When the (100) face of Cu7Al3 (C2/m, no. 12) (6.4 Å film) is calculated with r²SCAN, the surface energy per unit area is 1.8 J/m2.
We ran SevenNet-l3i5 (machine-learned potential) on the (110) face of Fe2PtAu (P4/mmm, no. 123) (3.8 Å film) and found that its surface energy per unit area is 1.7 J/m2.
When the (110) surface of Fe5Pt4Pd (P2/m) (9.2 Å film) is calculated with HSE (remark: doubtful: it includes the strain energy of another functional's geometry), the surface energy per unit area is 2.0 J/m2.
When the (010) surface of TiFeSi (Pnma) (5.8 Å film) is calculated with HSE (remark: doubtful: it includes the strain energy of another functional's geometry), the surface energy per unit area is 3.1 J/m2.
We ran GGA-PBEsol on the (100) face of Cd5SeTe4 (Imm2, no. 44) (9.1 Å film) and found that its surface energy per unit area is 0.3 J/m2.
When the (11-20) face of PtCuAl3 (P3m1, no. 156) (6.3 Å film) is calculated with GGA-PBEsol, the surface energy per unit area is 1.4 J/m2.
When the (100) face of VIr5 (Cmmm, no. 65) (7.6 Å film) is calculated with HSE12+SOC (remark: doubtful: it includes the strain energy of another functional's geometry), the surface energy per unit area is 3.6 J/m2.
We ran HSE on the (010) face of CdSnZnO3 (P2_1/m, no. 11) (4.4 Å film) and found that its surface energy per unit area is 0.5 J/m2.
When the (010) face of ZnTiO3 (Cmc2_1, no. 36) (6.8 Å film) is calculated with rigid-ion Morse (force field), the surface energy per unit area is 1.4 J/m2.
When the (110) surface of BaCd (Pm-3m) (14.7 Å film) is calculated with PET-MAD-S 1.6 (machine-learned potential), the surface energy per unit area is 0.4 J/m2.
When the (100) face of SrGeV2O8 (C2/m, no. 12) (8.4 Å film) is calculated with r²SCAN, the surface energy per unit area is 1.9 J/m2.
We ran GGA-PBEsol on the (0001) face of Ir2CuAl4 (R-3m, no. 166) (13.3 Å film) and found that its surface energy per unit area is 1.6 J/m2.
When the (010) face of SrMgH4 (Cmc2_1, no. 36) (19.9 Å film) is calculated with r²SCAN, the surface energy per unit area is 0.4 J/m2.
We ran GGA-PBEsol on the (101) face of ScTi4In5 (P4/mmm, no. 123) (11.9 Å film) and found that its surface energy per unit area is 1.5 J/m2.
We ran PET-OMAD-S (machine-learned potential) on the (100) face of CsSnSe3 (P-1, no. 2) (17.7 Å film) and found that its surface energy per unit area is 0.2 J/m2.
When the (101) face of TiZn (P4/mmm, no. 123) (9.0 Å film) is calculated with LDA (VWN) (remark: doubtful: it includes the strain energy of another functional's geometry), the surface energy per unit area is 2.1 J/m2.
When the (101) face of La3W2N6 (I4/mmm, no. 139) (7.8 Å film) is calculated with rev-vdW-DF2 (remark: doubtful: it includes the strain energy of another functional's geometry), the surface energy per unit area is 1.5 J/m2.
When the (001) face of ferropseudobrookite (FeTi2O5) (20.0 Å film) is calculated with r²SCAN, the surface energy per unit area is 1.2 J/m2.
We ran PET-OMat-S (machine-learned potential) on the (101) face of CuAl2Se4 (I-42m, no. 121) (9.5 Å film) and found that its surface energy per unit area is 0.5 J/m2.
When the (110) face of Zr2AgIn (P4/mmm, no. 123) (6.6 Å film) is calculated with r²SCAN, the surface energy per unit area is 1.4 J/m2.
When the (100) surface of Pb3SSe2 (P21/m) (14.8 Å film) is calculated with HSE, the surface energy per unit area is 0.3 J/m2.
We ran GGA-PBEsol on the (111) face of L12 ScRh3 (6.7 Å film) and found that its surface energy per unit area is 2.2 J/m2.
When the (100) surface of AlBP2 (Pmn21) (12.1 Å film) is calculated with HISS (remark: doubtful: it includes the strain energy of another functional's geometry), the surface energy per unit area is 0.6 J/m2.
We ran LDA on the (100) face of Ag3Sn (I4/mmm, no. 139) (4.2 Å film) (remark: doubtful: it includes the strain energy of another functional's geometry) and found that its surface energy per unit area is 1.0 J/m2.